Calculated properties

| crystal | symmetry | functional | result |
|---|---|---|---|
| As2O6V | P21 | r²SCAN+U | volume 13.4 Å³/atom |
| Sr2FeWO6 | P21/c | DFT-r2SCAN | net spin moment 0.40 μ_B/atom |